diffusion of the Ni vacancy along the Σ5 (310)[001] symmetric tilt grain boundary in CsCl-type NiAl by r²SCAN (remark: not checked against measurements) → energy of the defect at the boundary minus that of the same defect in bulk NiAl -0.07 eV
amorphous Al2O3 with 7.2 OH/nm², reaction nPrCOOH → C4H7O2* + H* (by O-H scission; nPrCOOH = butanoic acid), 1.11 nm² cell by HSE06-D3(BJ)//r2SCAN+rVV10 (remark: not checked against measurements; one patch of a glass that a learned potential made; the slab has a lower form) → reaction energy from the separated reactants to the adsorbed products, with the surface annealed -1.48 eV
CsCl-type LiPd (space group Pm-3m), r2SCAN structure by r2SCAN with spin–orbit coupling → ⟨v_F⟩ 10.8 ×10⁵ m/s
bare WC(0001), ending in W, bis(ethylcyclopentadienyl)ruthenium adsorbed, 0.88 nm² cell, gas at 10 Pa by transition-state theory on r2SCAN+rVV10 (remark: not checked against measurements; crowded by its periodic images; the adsorbed molecule has a nearly broken bond) → log10 θ_mol,eq (fractional, non-reactive) at 250 °C 0.0
the gas-phase reaction AsH2(OiPr) → AsH3 + Me2CO by transition-state theory on PBE0-D3(BJ) (remark: not checked against measurements) → log10 of the high-pressure-limit rate constant in s⁻¹ at 200 °C -15.4, log10 of the high-pressure-limit rate constant in s⁻¹ at 300 °C -10.4, log10 of the high-pressure-limit rate constant in s⁻¹ at 400 °C -6.9
amorphous hydrogenated silicon carbide (a-SiC:H) containing 42 at.% hydrogen (Si40C44H60 model), reaction Si-C + HF → Si-F + H-C of one molecule with one Si-C bond, at one 1.89 Å bond picked as typical, with the attacked Si bonded to 4 C, and the leaving C to 2 H and 2 Si at angles of 105°, 107° and 115° to the bond by r2SCAN+rVV10 (remark: the glass is a bond-switching model) → zero-point energy correction to the pre-reaction complex energy (relative to the free gas and the empty glass) 0.06 eV, zero-point vibrational energy correction to the reaction energy (isolated molecule and bare glass as reactants) 0.12 eV
complex between the products Ir(CH3O)(CO)3 and HCl of the gas-phase IrCl(CO)3 + CH3OH protolysis, singlet by PBE0-D3(BJ)//ωB97X-D3(BJ) (remark: not checked against measurements) → H − H(separated reactants) at 298 K 44.4 kJ/mol
5-layer stack of WS2 in AbA CaC BcB AbA BaB stacking, sites lettered from the bottom, anions in capitals by rev-vdW-DF2 with spin-orbit coupling (remark: not checked against measurements) → electrostatic potential offset of layer 2 relative to layer 1 (averaged over each layer's atoms, layers labelled from the bottom) 68.6 mV, electrostatic potential offset of layer 3 relative to layer 2 (averaged over each layer's atoms, layers labelled from the bottom) 60.9 mV, electrostatic potential offset of layer 4 relative to layer 3 (averaged over each layer's atoms, layers labelled from the bottom) 59.9 mV, electrostatic potential offset of layer 5 relative to layer 4 (averaged over each layer's atoms, layers labelled from the bottom) -8.4 mV
gaseous SOF4, name: thionyl tetrafluoride by PBE0-D3(BJ)//ωB97X-D3(BJ) (remark: not checked against measurements) → vertical IP 13.12 eV, adiabatic ionization energy 12.03 eV, vertical detachment energy (VDE) of the anion 4.54 eV
decomposition of surface-bound CH3N to surface-bound CH3 and nitrogen adatom on Ru(0001) by r2SCAN+rVV10//rev-vdW-DF2 (remark: not checked against measurements) → reaction energy relative to isolated adsorbed species, without coadsorbate interactions -0.40 eV
loss of H⁺ from [TeO2(OH)(H2O)]⁻ to give [TeO2(OH)2]²⁻ in aqueous solution by r2SCAN-D4/SMD//B3LYP-D4 with 12 explicit outer waters (remark: the same calculation in ωB97M-V/SMD missed its lab check; the method's mean absolute error on like measurements is 2.6 log units) → −log K_a at 25 °C 10.1
gaseous LuI2, name: lutetium diiodide by binary-encounter-Bethe (BEB) theory on Hartree-Fock orbitals with an ωB97M-V threshold (remark: not checked against measurements; Hartree-Fock's electronic state may differ from DFT's) → Maxwellian-averaged ionization rate coefficient at an electron temperature of 2 eV 1.2e-15 m³/s, Maxwellian-averaged ionization rate coefficient at an electron temperature of 3 eV 7.2e-15 m³/s, Maxwellian-averaged ionization rate coefficient at an electron temperature of 5 eV 3.6e-14 m³/s, Maxwellian-averaged ionization rate coefficient at an electron temperature of 10 eV 1.4e-13 m³/s
gaseous ReOF⁺, quartet, cation of: fluorooxorhenium by PBE0-D3(BJ)//ωB97X-D3(BJ) (remark: the doublet is spin-contaminated, so the true gap may differ much) → electronic energy difference E(doublet) − E(quartet) 0.51 eV
silicon-I, H_i–Sb_Si, net spin 0 μB at charge +2 and 1 μB at charge +1 by HISS (remark: one charge is never the lowest (negative U); the pair isn't bound at some charges) → generalised configuration coordinate offset ΔQ between the +2 and +1 charge states 0.94 amu^½ Å, maximum displacement of any atom between the q = +2 and q = +1 geometries 0.16 angstrom
gaseous In(tBu)2, name: bis(tert-butyl)indium by PBE0-D3(BJ)//ωB97X-D3(BJ) (remark: not checked against measurements) → vertical IP 6.19 eV, adiabatic ionization energy 5.46 eV, EA_vert 0.90 eV, electron affinity (adiabatic) 1.33 eV, vertical detachment energy (VDE) of the anion 1.52 eV
gaseous GeH3(SMe)⁻, doublet, anion of: (methanethiolato)germane by ωB97X-D3(BJ) (remark: the ion is at best metastable) → largest H–Ge–S bond angle 157 deg
single Ru adatom on one layer of pseudomorphic Ag on Mo(110) by transition-state theory on PBEsol with r2SCAN+rVV10's prefactor (remark: not checked against measurements; the clean slab's structure differs between functionals; the added element's arrangement is assumed) → per-path rate constant for hopping in the lowest-barrier direction at 25 °C 1e+06 s⁻¹, per-path rate constant for hopping in the lowest-barrier direction at 100 °C 1.9e+07 s⁻¹, per-path rate constant for hopping in the lowest-barrier direction at 250 °C 5.5e+08 s⁻¹, per-path rate constant for hopping in the lowest-barrier direction at 400 °C 3.5e+09 s⁻¹
gas-phase dissociative electron attachment e⁻ + IrMeCl2 → IrMeCl + Cl⁻ by ωB97M-V//ωB97X-D3(BJ) (remark: not checked against measurements; a ground state's spin is unsure) → 0 K thermochemical threshold energy -0.02 eV
amorphous silicon nitride with 20 at.% incorporated H (SiN:H, simulated as Si44N62H26), reaction Si-N + HF → Si-F + H-N of one molecule with one Si-N bond, at one 1.78 Å bond picked for a low transition state, with the attacked Si bonded to 4 N, and the leaving N to 1 H and 2 Si at angles of 112° and 133° to the bond, at the transition state by r2SCAN+rVV10 (remark: the glass is a bond-switching model; the highest of 2 saddles; the attacked bond doesn't fully break; a higher saddle may lie on the way) → partial-Hessian imaginary frequency (remaining host atoms fixed) 134 cm-1, interatomic distance from the attacked Si center to the leaving-group N 1.99 angstrom, distance of the molecule's fluorine atom from the attacked silicon atom 2.30 angstrom, separation between the incoming molecule's F and the transferred H 1.61 angstrom, interatomic distance between the departing N and the migrating H 1.05 angstrom
alpha-silicon nitride, K_i, in the growth that favours it most, with chemical potentials relative to the elements of -0.13 eV for K by r2SCAN with HSE06 band edges (remark: a lower state may be missing; not checked against measurements) → E_f(q = +1, E_F = E_VBM) -2.20 eV, defect formation energy E^f for a mid-gap Fermi level 0.87 eV
single K atom on freestanding 1T-PtSe2 monolayer with one Se vacancy in the top Se layer, where it lands from above by r2SCAN+rVV10 (remark: this method missed its lab check) → height above the mid-plane of the sheet 2.70 angstrom
clean InAs(110) surface, reaction Mg (adatom) + In (top layer) → Mg (top layer) + In (adatom) (an adatom's exchange into the top layer), 1.57 nm² cell by r2SCAN+rVV10 (remark: not checked against measurements) → Δ_rE -0.71 eV
a free-standing (111) film of 2 cation layers cut from polar orthorhombic (Pca21) ZrO2, polar axis c, with 1 × (OH⁻ added on the positive face and H⁺ added on the negative face) per 46 Å² cell by LDA on r2SCAN+rVV10 geometries (remark: not checked against measurements) → surface energy γ (mean of both faces, relative to the crystal and free H2O at 0 K) 1.10 J m⁻², formation energy relative to monoclinic P21/c bulk and gas-phase H2O at 0 K 824.9 meV per cation, parent-crystal ΔE vs. bulk monoclinic (P21/c) 40.1 meV per cation, ΔE_rxn per pair of charges added to the faces (clean-slab reference, H2O consumed, exothermic if negative) -1.768 eV
α-cristobalite SiO2(101) terminated by 4.9 non-geminal single silanol groups per nm², reaction O-SiMe2(NMe2)* + H → O-SiMe2* + HNMe2 (ligand's removal by a hydrogen atom; following O-H* + SiMe2(NMe2)2 → O-SiMe2(NMe2)* + HNMe2; the grafted Si is bonded to one O of the surface), 1.63 nm² cell by r2SCAN+rVV10 → zero-point correction to E_ads before reaction 0.03 eV, ZPE contribution to the overall reaction energy, with reactants and products both at infinite separation 0.20 eV